DFT results

[PBE0] GaP (gallium phosphide) (space group #156), Pb-on-Ga substitution (PbGa), substituted fraction x = 1/18: calculated HOMO-LUMO energy gap ΔE_HL = 0.961 eV, largest local magnetic moment (spin contribution) = 0.087 μ_B
[PBEsol] SnGe2SeTe2 (space group #156), B-on-Ge substitution (BGe) (next to 6 Te), 12.5% B doping (remark: doubtful: the moment doesn't fit the electron count, so bands are partly filled on this k-mesh): calculated HOMO-LUMO energy gap ΔE_HL = 0.000 eV